DFT results

Within r2SCAN, Li2PbCl4 (#122) is found to have a nearest neighbours (Li–Cl) of 2.38 Å and a nearest neighbours (Pb–Cl) of 2.89 Å. La2Rh4AgSn3 (#115) was studied in r2SCAN, where its nearest neighbours (Rh–Sn) equals 2.60 Å, its nearest neighbours (Rh–Ag) equals 2.71 Å and its nearest neighbours (La–Rh) equals 3.29 Å. Within r2SCAN+U+rVV10, AgCu2Cl6 (#2) is found to have a nearest neighbours (Cu–Cl) of 2.27 Å and a nearest neighbours (Ag–Cl) of 2.47 Å. Within r2SCAN, Sc2CrHfS6 (R3) is found to have a nearest neighbours (Cr–S) of 2.50 Å, a nearest neighbours (Hf–S) of 2.51 Å and a nearest neighbours (Sc–S) of 2.55 Å. BaAu2Ga6 (#123) was studied in r2SCAN, where its nearest neighbours (Au–Ga) equals 2.64 Å, its nearest neighbours (Ga–Ga) equals 2.81 Å and its nearest neighbours (Ba–Ga) equals 3.53 Å. Within r2SCAN, Y6P5S (#12) is found to have a nearest neighbours (Y–P) of 2.79 Å and a nearest neighbours (Y–S) of 2.86 Å. Within r2SCAN+rVV10, C2H5CdN3O5S (#2) is found to have a nearest neighbours (Cd–O) of 2.30 Å. Within r2SCAN+rVV10, K4Ta2S11 (P-1) is found to have a nearest neighbours (S–S) of 2.08 Å, a nearest neighbours (Ta–S) of 2.25 Å and a nearest neighbours (K–S) of 3.05 Å.